DFT results

AsIn2P [P3m1], temperature: 300 by Boltzmann equation in r2SCAN+rVV10 => mean phonon thermal conductivity κph at 300 K calculated using r2SCAN with van der Waals corrections 33.4 W/m·K, minimum over directions of the lattice thermal conductivity κl at 300 K from r2SCAN Boltzmann transport 33.36 W/m·K, κL anisotropy (max/min) at 300 K from the r²SCAN phonon BTE 1.00, mean ratio of phonon line width to phonon frequency at 300 K (DFT-BTE, r2SCAN) 0.80 %, coherence fraction κC/(κP + κC) at 300 K from r2SCAN BTE calculations 0.00 %
Cs8HgIn6Tl4 [R3c], temperature: 300 by Boltzmann equation in r2SCAN+rVV10 => mean phonon thermal conductivity κph at 300 K calculated using r2SCAN with van der Waals corrections 0.21 W/m·K, minimum over directions of the lattice thermal conductivity κl at 300 K from r2SCAN Boltzmann transport 0.20 W/m·K, κL anisotropy (max/min) at 300 K from the r²SCAN phonon BTE 1.11, mean ratio of phonon line width to phonon frequency at 300 K (DFT-BTE, r2SCAN) 6.05 %, coherence fraction κC/(κP + κC) at 300 K from r2SCAN BTE calculations 34.36 %
Be9Sb2SiTe8 [P-4m2], temperature: 300 by Boltzmann equation in r2SCAN+rVV10 => mean phonon thermal conductivity κph at 300 K calculated using r2SCAN with van der Waals corrections 54.1 W/m·K, minimum over directions of the lattice thermal conductivity κl at 300 K from r2SCAN Boltzmann transport 35.76 W/m·K, κL anisotropy (max/min) at 300 K from the r²SCAN phonon BTE 1.77, mean ratio of phonon line width to phonon frequency at 300 K (DFT-BTE, r2SCAN) 0.21 %
Ge2HfN4 [P-3m1], temperature: 300 by Boltzmann equation in r2SCAN+rVV10 => mean phonon thermal conductivity κph at 300 K calculated using r2SCAN with van der Waals corrections 47.4 W/m·K, minimum over directions of the lattice thermal conductivity κl at 300 K from r2SCAN Boltzmann transport 8.55 W/m·K, κL anisotropy (max/min) at 300 K from the r²SCAN phonon BTE 7.82, mean ratio of phonon line width to phonon frequency at 300 K (DFT-BTE, r2SCAN) 0.80 %, coherence fraction κC/(κP + κC) at 300 K from r2SCAN BTE calculations 0.00 %
zinc-blende BeSe [F-43m], temperature: 300 by Boltzmann equation in r2SCAN+rVV10 => mean phonon thermal conductivity κph at 300 K calculated using r2SCAN with van der Waals corrections 105.4 W/m·K, minimum over directions of the lattice thermal conductivity κl at 300 K from r2SCAN Boltzmann transport 105.37 W/m·K, κL anisotropy (max/min) at 300 K from the r²SCAN phonon BTE 1.00, mean ratio of phonon line width to phonon frequency at 300 K (DFT-BTE, r2SCAN) 0.20 %, coherence fraction κC/(κP + κC) at 300 K from r2SCAN BTE calculations 0.00 %
MgS4Zn3 [P-43m], temperature: 300 by Boltzmann equation in r2SCAN+rVV10 => mean phonon thermal conductivity κph at 300 K calculated using r2SCAN with van der Waals corrections 20.8 W/m·K, minimum over directions of the lattice thermal conductivity κl at 300 K from r2SCAN Boltzmann transport 20.84 W/m·K, κL anisotropy (max/min) at 300 K from the r²SCAN phonon BTE 1.00, mean ratio of phonon line width to phonon frequency at 300 K (DFT-BTE, r2SCAN) 1.41 %, coherence fraction κC/(κP + κC) at 300 K from r2SCAN BTE calculations 1.14 %
CuZn2AlTe4 [I-4], temperature: 300 by Boltzmann equation in r2SCAN+rVV10 => mean phonon thermal conductivity κph at 300 K calculated using r2SCAN with van der Waals corrections 12.6 W/m·K, minimum over directions of the lattice thermal conductivity κl at 300 K from r2SCAN Boltzmann transport 12.09 W/m·K, κL anisotropy (max/min) at 300 K from the r²SCAN phonon BTE 1.06, mean ratio of phonon line width to phonon frequency at 300 K (DFT-BTE, r2SCAN) 0.92 %, coherence fraction κC/(κP + κC) at 300 K from r2SCAN BTE calculations 0.73 %
WBSe3 [P-3m1], temperature: 300 by Boltzmann equation in r2SCAN+rVV10 => mean phonon thermal conductivity κph at 300 K calculated using r2SCAN with van der Waals corrections 48.2 W/m·K, minimum over directions of the lattice thermal conductivity κl at 300 K from r2SCAN Boltzmann transport 0.99 W/m·K, κL anisotropy (max/min) at 300 K from the r²SCAN phonon BTE 72.75, mean ratio of phonon line width to phonon frequency at 300 K (DFT-BTE, r2SCAN) 0.20 %, coherence fraction κC/(κP + κC) at 300 K from r2SCAN BTE calculations 0.18 %
BaRb2SnTe4 [P2_12_12], temperature: 300 by Boltzmann equation in r2SCAN+rVV10 => mean phonon thermal conductivity κph at 300 K calculated using r2SCAN with van der Waals corrections 0.49 W/m·K, minimum over directions of the lattice thermal conductivity κl at 300 K from r2SCAN Boltzmann transport 0.33 W/m·K, κL anisotropy (max/min) at 300 K from the r²SCAN phonon BTE 1.92, mean ratio of phonon line width to phonon frequency at 300 K (DFT-BTE, r2SCAN) 3.28 %, coherence fraction κC/(κP + κC) at 300 K from r2SCAN BTE calculations 23.30 %
AlBeCdCuTe4 [I-4], temperature: 300 by Boltzmann equation in r2SCAN+rVV10 => mean phonon thermal conductivity κph at 300 K calculated using r2SCAN with van der Waals corrections 7.5 W/m·K, minimum over directions of the lattice thermal conductivity κl at 300 K from r2SCAN Boltzmann transport 7.07 W/m·K, κL anisotropy (max/min) at 300 K from the r²SCAN phonon BTE 1.10, mean ratio of phonon line width to phonon frequency at 300 K (DFT-BTE, r2SCAN) 0.99 %, coherence fraction κC/(κP + κC) at 300 K from r2SCAN BTE calculations 0.73 %